Calculated properties

According to DFT-PBEsol, the (11-20) surface of GaAlN2 [P3m1] (9.4 Å film) has a mean nearest-neighbor separation of 1.864 Å, a slab thickness between the outermost nuclei of 7.979 Å and a smallest interatomic separation of 1.797 Å.

According to DFT-r2SCAN, a (100) slab of tetragonal BaSrF4 (barium strontium fluoride) [P4/nmm] (6.3 Å film) has a mean nearest-neighbor separation of 2.520 Å, a slab thickness between the outermost nuclei of 4.284 Å and a smallest interatomic separation of 2.411 Å.

According to DFT-PBEsol, the orthorhombic BPC2(110) surface [P2221] (11.4 Å film) has a mean nearest-neighbor separation of 1.646 Å, a slab thickness between the outermost nuclei of 10.62 Å and a smallest interatomic separation of 1.483 Å.

According to rev-vdW-DF2, a sheet of GeSb2Se2Te2 [R3m] (2 layers) has a mean nearest-neighbor separation of 2.873 Å, a thickness between the outermost atoms of 24.12 Å and a mean spacing of neighbouring layers of 13.41 Å.

At the DFT-PBE level, the (10-10) surface of In6AsP2Sb3 [P31m] (20.1 Å film) shows a mean nearest-neighbor separation of 2.662 Å, a slab thickness between the outermost nuclei of 18.97 Å and a smallest interatomic separation of 2.526 Å.

According to DFT-PBE, a film with its surfaces parallel to the (100) planes of barium monosilicide (about 8 Å thick, with Sr for the outermost Ba) has a mean nearest-neighbor separation of 2.885 Å, a thickness between the outermost atoms of 4.682 Å and a separation between a replacement atom and the closest atom in the rest of the thin film of 3.278 Å.

According to DFT (LDA), a freestanding sheet of NbWTeS3 has a mean nearest-neighbor separation of 2.458 Å, a thickness between the outermost atoms of 3.600 Å, an a-axis lattice constant of 3.183 Å, a unit-cell parameter b of 5.717 Å, a mean nearest-neighbour (NN) distance of sulfur for a coordination number of 3 of 2.408 Å and a mean nearest-neighbour (NN) distance of tellurium for a coordination number of 3 of 2.802 Å.

According to PBE+D3(BJ), a freestanding sheet of rhombohedral SbScSe2Te [R3m] (3 layers) has a mean nearest-neighbor separation of 2.798 Å, a thickness between the outermost atoms of 25.97 Å and a mean spacing of neighbouring layers of 9.596 Å.

According to DFT-PBE, the tetragonal HZO(110) surface [I41/a] (5.4 Å film) has a mean nearest-neighbor separation of 2.064 Å, a slab thickness between the outermost nuclei of 4.785 Å and a smallest interatomic separation of 1.953 Å.

At the DFT-PBE level, the (100) surface of GaAl4P5 [I-4m2] (3.9 Å film) shows a mean nearest-neighbor separation of 2.301 Å, a slab thickness between the outermost nuclei of 2.537 Å and a smallest interatomic separation of 2.298 Å.

According to DFT-PBEsol, the (10-10) surface of CoNiSi4 [R-3m] (5.4 Å film) has a mean nearest-neighbor separation of 2.267 Å, a slab thickness between the outermost nuclei of 4.274 Å and a smallest interatomic separation of 2.221 Å.

According to DFT-PBEsol, the (010) surface of HfMoSi [Pnma] (5.2 Å film) has a mean nearest-neighbor separation of 2.569 Å, a slab thickness between the outermost nuclei of 3.776 Å and a smallest interatomic separation of 2.481 Å.

At the DFT-PBEsol level, the (110) surface of NbP [I41md] (5.9 Å film) shows a mean nearest-neighbor separation of 2.451 Å, a slab thickness between the outermost nuclei of 4.763 Å and a smallest interatomic separation of 2.363 Å.

According to DFT-PBEsol, the (100) surface of MoSi2-type Ti2Pd [I4/mmm] (4.6 Å film) has a mean nearest-neighbor separation of 2.674 Å, a slab thickness between the outermost nuclei of 3.240 Å and a smallest interatomic separation of 2.644 Å.

According to DFT-r2SCAN, a (11-20) slab of rhombohedral InGa2AlSb4 (indium gallium aluminum antimonide) [R3m] (8.8 Å film) has a mean nearest-neighbor separation of 2.670 Å, a slab thickness between the outermost nuclei of 7.685 Å and a smallest interatomic separation of 2.632 Å.

At the DFT-PBEsol level, a (010) slab of orthorhombic Hf3Zr2C5 (hafnium zirconium carbide) [Immm] (4.6 Å film) shows a mean nearest-neighbor separation of 2.199 Å, a slab thickness between the outermost nuclei of 2.261 Å and a smallest interatomic separation of 2.193 Å.